Computed values

At the transition-state theory on rev-vdW-DF2//r2SCAN+rVV10 level, bis(ethylcyclopentadienyl)ruthenium adsorbed on a full inhibitor layer of hexamethyldisilazane (bound by SiMe3(NHSiMe3) → Si2C6H18N* + ½ H2; 1.9 per nm²) on bare Ru(0001) (1.57 nm² cell) (remark: not checked against measurements; with estimated vibrations) shows a 150 °C rate constant for desorption as the intact molecule, as log10(k/s⁻¹) of 12.1.
According to transition-state theory on r2SCAN+rVV10, a full inhibitor layer of pyridine (bound by pyridine → pyridine*) on a-SiO$_2$ (4.1 OH/nm²) (in-plane cell area 1.45 nm², areal density of 2.1 molecules/nm²) (remark: this method missed its lab check on layers' densities and losses; one more molecule would fit; one patch of a glass that a learned potential made; the slab has a lower form; this layer may not form) has a 150 °C rate constant for desorption as the intact molecule, as log10(k/s⁻¹) of 8.3, a 250 °C rate constant for desorption as the intact molecule, as log10(k/s⁻¹) of 9.9, a 350 °C rate constant for desorption as the intact molecule, as log10(k/s⁻¹) of 11.0 and a 450 °C rate constant for desorption as the intact molecule, as log10(k/s⁻¹) of 11.8.
At the transition-state theory on optB88-vdW//r2SCAN+rVV10 level, tetrakis(ethylmethylamido)hafnium adsorbed on a full inhibitor layer of acetic acid (bound by AcOH → C2H3O2* + ½ H2; 6.7 per nm²), less one molecule per cell, on bare Cu(111) slab (A = 1.48 nm² per cell) (remark: not checked against measurements; with estimated vibrations) shows a 150 °C rate constant for desorption as the intact molecule, as log10(k/s⁻¹) of 10.1 and a 250 °C rate constant for desorption as the intact molecule, as log10(k/s⁻¹) of 12.1.